At the hybrid DFT (HSE06) level, a complex of a niobium dopant on a zirconium site and a silicon dopant on a zirconium site in monoclinic zirconium(IV) oxide [P21/c, monoclinic] (charge 0, spin 1/2, about C1 symmetry, nucleus: Zr with 7 O at 2.03 to 2.31 Å, 3.94 Å from the atom with the most spin) (remark: hardly checked against measurements for such a metal; the isotropic part is numerically unsure by about 3 MHz; the isotropic part lacks core polarization) shows an a_iso(⁹¹Zr) of -6.01 MHz.